DFT results

According to a search for hops corrected in HSE06 (with a learned potential, which alone relaxed some or all structures), aluminium tantalate (No. 12) (ion: O, by: vacancy, directions: 3) (remark: here with no correction for the supercell's size) has a migration barrier for O by vacancies in all three directions, by HSE06 of 2.15 eV.
At the r2SCAN+rVV10 level, V4Ga2N (I41/amd) shows a bulk modulus of 162 GPa.
According to DFT (r2SCAN), Fe5Co6Ge (No. 71) has a volume of 11.5 Å³/atom.
According to DFT (r2SCAN), Lu2MnCo2 (No. 71) has a bulk modulus of 92 GPa.
At the r2SCAN+rVV10 level, BaSrCaMoO6 (No. 216) shows an electrons' distance to the next band at their edge of 1.15 eV, a holes' least distance to the next band, among the states near their edge of 0.00 eV, a hole mass in the lightest direction of 2.38 mₑ, a hole mass in the heaviest direction of 2.38 mₑ, a distance from the holes' edge to the other spin's of 0.00 eV and a holes' distance to the next band at their edge of 0.00 eV.
At the HSE06 with spin-orbit coupling where it matters, at 300 K level, TlY3O6 (No. 206) (carriers: electrons) shows a density-of-states mass of the electrons in HSE06 of 0.36 mₑ.
According to DFT (r2SCAN), ScMg3Au2 (No. 26) has a density of 7.18 g/cm³, an energy above competing phases of 10 meV/atom, a cohesive energy of 3.24 eV/atom and a states at Fermi level of 0.51 per eV per atom.
At the DFT (r2SCAN) level, Cr5B6 (No. 65) shows a calculated band gap of 0.00 eV.